We ran LAK on r2SCAN geometries on a Ga atom (bonded to 4 O; 3.80 Å from the defect) at an O vacancy holding two H (charge +2; as one H on metal and a hydroxyl; the missing O was bonded to 3 Ga; nearest metals Ga at 1.9 Å, Ga at 2.0 Å, Ga at 2.1 Å, Zn at 3.0 Å and Ga at 3.1 Å) in Ga-Zn-O in the amorphous phase (Ga:Zn at. ratio 5:1) (remark: such values missed their lab check; a learned potential made the glass) and found that its ⁷¹Ga quadrupole coupling constant (C_Q) is 14.6 MHz.